| Crystal | System | Theory | Remark | E_vac − E_CBM [eV] |
|---|---|---|---|---|
| Bi4Se3Te3 | 2D slab | DFT (PBE) | - | 4.78 |
| WMoO6 | 2D slab | DFT (PBEsol) | doubtful | 7.57 |
| MgHgCl4 | sheet | hybrid DFT (HSE06) | - | 4.83 |
| ZrSSe | 2D slab | PW91 | doubtful | 5.26 |
| BiSb3Se4Te2 | sheet, +0.8% biaxial strain in its plane | DFT (PBEsol) | - | 4.97 |
| HfZrS4 | 2D slab, ε_biax = +3% in plane | DFT (PBEsol) | - | 5.17 |
| In3GaS4 | 2D slab, ε_biax = +1% in plane | HSE03 | doubtful | 4.26 |
| WMoS4 | 2D slab, in-plane uniaxial ε = +2%, ⊥ shortest lattice translation | DFT (r2SCAN) | - | 4.35 |
| AlB3N2P2 | 2D slab, ε_biax = -1.5% in plane | DFT (PBE) | doubtful | 3.67 |
| GeS2 | sheet | PBE+SOC | - | 4.07 |
| gallium(III) phosphide | 2D slab | PW91 | - | 4.39 |
| MgZnBr4 | sheet, on the lattice of MgCdBr4 | DFT (r2SCAN) | - | 3.64 |
| Sc2Se2Te | 2D slab, in the Ga2Se2Te lattice | hybrid DFT (HSE06) | - | 4.40 |
| SnPt2Se3S3 | 2D slab | r²SCAN+D3(BJ) | doubtful | 5.47 |
| InGaSSe | 2D slab, ε_biax = +1.5% in plane | SCAN | - | 4.62 |
| Zr2S3Se | 2D slab | DFT-LDA | - | 6.00 |
| CdPb5O6 | 2D slab, uniaxial strain of +1% in the sheet plane, transverse to the shortest primitive vector, no Poisson relaxation | revPBE | - | 1.80 |
| antimony(III) telluride | 2D slab, ε_biax = -1.5% in plane | HSEsol | - | 4.15 |
| GeAs2STe3 | 2D slab | DFT-LDA | doubtful | 4.87 |
| PbSe | sheet, -1.2% biaxial strain in its plane | DFT (PBEsol) | - | 3.22 |
| SnBiSbTe4 | sheet, +3% uniaxial strain in its plane, at right angles to a shortest lattice vector | DFT (PBE) | - | 4.59 |
| Al5InTe3Se3 | sheet, +1% biaxial strain in its plane | DFT (r2SCAN) | doubtful | 3.58 |
| Bi2Sb4Se6Te3 | 2D slab, ε_biax = -1.2% in plane | HSE06@PBE | - | 4.45 |
| Mo2SSe3 | 2D slab, ε_biax = +0.8% in plane | optB86b-vdW | doubtful | 4.47 |